1. amorphous SiOCN (hydrogen content 11 at.%, cell composition Si40O40N18C10H14), one Ne atom: r2SCAN+rVV10 (remark: not checked against measurements; the glass is a bond-switching model; in some cells the top is approximate, as no saddle converged) barrier to permeation (highest point of the easiest path through the glass, relative to the free gas, median over 5 cells) 0.28 eV, barrier to permeation with zero-point energy (highest point of the easiest path through the glass, relative to the free gas, median over 5 cells) 0.31 eV, barrier to diffusion (highest point of the easiest path through the glass, relative to the lowest site, median over 5 cells) 0.43 eV, barrier to diffusion with zero-point energy (highest point of the easiest path through the glass, relative to the lowest site, median over 5 cells) 0.44 eV
2. Re3B [Cmcm], structure optimized with r2SCAN, axes chosen so that b > c > a: r2SCAN + Boltzmann transport with a constant mean free path (remark: this method missed its lab check; so anisotropic that a polycrystal's value can lie far from the mean) ordinary weak-field Hall coefficient at 295 K (negative if electron-like) (field along a) -2.26 ×10⁻¹⁰ m³/C, ordinary weak-field Hall coefficient at 295 K (negative if electron-like) (field along b) -0.009 ×10⁻¹⁰ m³/C, ordinary weak-field Hall coefficient at 295 K (negative if electron-like) (field along c) -1.52 ×10⁻¹⁰ m³/C, ordinary weak-field Hall coefficient at 295 K (negative if electron-like) (averaged over directions) -1.26 ×10⁻¹⁰ m³/C
3. a-InGaZnO4 at a low density of 5.24 g/cm³, Zn atom (bonded to 4 O; 2.67 Å from the defect) at an O vacancy (charge +2; the missing O was bonded to 1 In, 1 Ga and 1 Zn; nearest metals In at 2.5 Å, Zn at 2.7 Å, Ga at 2.8 Å, Zn at 3.0 Å and In at 3.1 Å): r²SCAN (remark: not checked against measurements; a learned potential made the glass; without the cell's charged background, about 0.2 eV higher per unit of positive charge; with the core hole its sign may differ) initial-state Zn 1s binding-energy shift (relative to its element's mean in the defect-free film) 0.32 eV, initial-state Zn 1s binding-energy shift (relative to the same atom without the defect) 0.27 eV
4. cubic SrTiO3 [Pm-3m], interstitial W atom, Δμ_i = 0 for all elements, relative to the elemental phases: r2SCAN with HSE06 band edges (remark: a lower state may be missing; an unsure finite-size correction; not checked against measurements) formation energy with Fermi level in mid gap 0.94 eV, most stable charge with Fermi level in mid gap 6 e